{"compound": "baddeleyite-type hafnium oxide", "system": "pair made of a lanthanum-on-hafnium substitution and a tungsten-on-hafnium substitution (La_Hf–W_Hf), charge -2, spin 3/2, about C1 symmetry, nucleus: La with 7 O at 2.24 to 2.48 Å, part of the defect, 3.83 Å from the atom with the most spin", "method": "r2SCAN on HSE06 geometries", "Voronoi spin population of the atom [electrons]": 0.013}
{"compound": "diamond cubic silicon", "space_group": "#227", "system": "pair made of the carbon interstitial and the fluorine interstitial (C_i–F_i), net spin 1 μB at charge 0 and 0 μB at charge -1", "method": "DD-r2SCAN", "remark": "such values missed their lab check", "ΔE_rel at q = 0, initial geometry q = -1 [eV]": 0.10, "Huang–Rhys factor on the q = 0 potential energy surface, starting from the q = -1 structure": 2.8, "effective vibrational energy ħΩ of the charge 0 state along the 0/-1 configuration coordinate [meV]": 35, "ΔE_rel at q = -1, initial geometry q = 0 [eV]": 0.10, "Huang–Rhys factor on the q = -1 potential energy surface, starting from the q = 0 structure": 2.8, "effective vibrational energy ħΩ of the charge -1 state along the 0/-1 configuration coordinate [meV]": 37}
{"compound": "amorphous GeSe2", "system": "one Ne atom, at one cell's bottleneck, centred 2.06 Å from the nearest atom of the undisturbed glass, closest contact Ne to Se 2.75 Å", "method": "r2SCAN+rVV10", "remark": "a learned potential made the glass; the top is approximate, as no saddle converged", "hop length d over the migration barrier [Å]": 7.7, "maximum host-atom displacement between the endpoints of the migration step [Å]": 0.6, "activation energy for that single hop out of the shallower well (coarser computational settings) [eV]": 0.12, "saddle-point energy of that single hop relative to its lower-energy endpoint (lower-precision settings) [eV]": 0.53}
{"compound": "gaseous NbCl5(NHMe2)⁻", "system": "doublet, anion of: pentachloro(dimethylamine)niobium", "method": "ωB97X-D3(BJ)", "zero-point energy [eV]": 2.796}
{"compound": "tetragonal (P42/nmc) phase of Hf0.5Zr0.5O2 doped with Mg on 6.25% of cation sites, with 3.12% of the O sites vacant for charge compensation", "system": "clamped to the polar phase's (111) plane at -2% biaxial strain, in its own lowest orientation, one quasi-random Hf15Zr15Mg2O62 cell", "method": "HSE06 on r2SCAN+rVV10 geometries", "remark": "not checked against measurements; the tetragonal cell is distorted, and is tetragonal only on average", "highest occupied electronic level measured from that of the polar Pca2_1 film, with energies lined up at the anions [eV]": -0.17, "CBM position referenced to the CBM of the polar Pca21 film, using anion alignment [eV]": 0.16}
{"compound": "first-order saddle point on the gas-phase protolysis pathway from GeCl2F2 + HF to GeClF3 + HCl", "system": "singlet path", "method": "ωB97X-D3(BJ)", "magnitude of the imaginary wavenumber [1/cm]": 533, "Hirshfeld fragment charge (first reactant) [e]": -0.04}
{"compound": "θ-alumina", "system": "pair made of a silicon-on-aluminum substitution and an oxygen monovacancy (Si_Al–V_O), charge 0, spin 1/2, on the Al site with 4 O at a mean 1.77 Å and the O site with 3 Al at a mean 1.79 Å, about C1 symmetry, nucleus: O with 1 Si at 1.75 Å and 3 Al at 1.94 to 2.10 Å, 4.46 Å from the atom with the most spin", "method": "PBEsol on HSE06 geometries", "a_iso(¹⁷O) [MHz]": -45.9, "uniaxial hyperfine constant b of the oxygen-17 nucleus (A∥ = a + 2b) [MHz]": -5.09, "quadrupolar coupling constant χ of oxygen-17 [MHz]": -2.62, "Voronoi spin population of the atom [electrons]": 0.036}
{"compound": "hydroxylated wz-ZnO(0001) with 5.6 bridging OH per nm²", "system": "reaction O-SnMe(NMe2)2* + H2O → O-SnMe(NMe2)(OH)* + HNMe2 (co-reactant's ligand exchange; following O-H* + SnMe(NMe2)3 → O-SnMe(NMe2)2* + HNMe2; the grafted Sn is bonded to one O and one OH of the surface), 1.08 nm² cell", "method": "transition-state theory on HSE06-D3(BJ)//r2SCAN+rVV10", "remark": "r2SCAN+rVV10 missed its lab check on barriers; a barrierless path may exist; a higher saddle may lie on the way; the polar slab has an unscreened field; the reference surface relaxed to a lower form; the surface rearranged as it relaxed", "log10 r (r in s⁻¹ per free site), from the gas phase at 1 Torr and 400 °C": 5.0, "log10 k_int (k_int in s⁻¹, from an intermediate) at 100 °C": -2.6, "log10 k_int (k_int in s⁻¹, from an intermediate) at 200 °C": 0.9, "log10 k_int (k_int in s⁻¹, from an intermediate) at 300 °C": 3.1, "log10 k_int (k_int in s⁻¹, from an intermediate) at 400 °C": 4.7}
{"compound": "magnesium at the coincidence-lattice interface of iridium (111) with the titanium-terminated (111) face of TiN", "system": "one solute atom per 1.02 nm², matched at 16:13 surface cells, rotated by 13.9°, TiN strained by 0.8% and 0.8%", "method": "DFT-r2SCAN", "remark": "not checked against measurements; an idealized interface, with no sites tried inside the TiN; the conductor would break within itself first", "ΔE_seg (free surface) for a solute moving from a bulk Ir substitutional site onto the Ir fracture surface, negative if bound [eV]": -0.95}
{"compound": "the reaction Ru(CH2CHCHCH2)(PhEt)* → Ru(CH2CHCHCH2)* + PhEt* on Ru(0001) precovered with 5.0 O per nm²", "system": "1.59 nm² cell, PhEt: ethylbenzene", "method": "optB88-vdW//rev-vdW-DF2", "remark": "the same calculation in rev-vdW-DF2 missed its lab check on clean surfaces' barriers", "Ea,app (from the gas-phase reactant) [eV]": -2.40, "coverage-induced shift of the transition-state energy from its clean-surface value, both relative to the gas phase [eV]": 0.74}
{"compound": "α-cristobalite SiO2(101) with 4.9 single silanols per nm²", "system": "reaction OH* + CF3COOH → O2CCF3* + H2O (surface group's replacement), 1.63 nm² cell", "method": "r2SCAN+rVV10", "remark": "not checked against measurements; a higher saddle may lie on the way; the saddle covers only a later part of the step; the saddle covers only part of the step", "barrier for the back reaction of the adsorbed products [eV]": 0.64}
{"compound": "amorphous In-Ga-Zn-O (In:Ga:Zn = 2:1:3)", "system": "O atom (bonded to 2 In and 2 Zn; 3.09 Å from the defect) at interstitial H (charge -1; as H on metal; nearest metals Zn at 1.5 Å, Zn at 1.8 Å, Zn at 1.9 Å, Zn at 2.9 Å and Zn at 3.4 Å)", "method": "DFT-r2SCAN", "remark": "not checked against measurements; a learned potential made the glass; usually not the lowest form at this charge; includes a lasting rearrangement of the glass; without the cell's charged background, about 0.2 eV higher per unit of positive charge; with the core hole its sign may differ", "O 1s XPS binding energy shift (initial-state approximation) referenced to the mean of all O sites in the defect-free film [eV]": 0.09, "change in the atom's initial-state O 1s binding energy on introducing the defect [eV]": -0.01}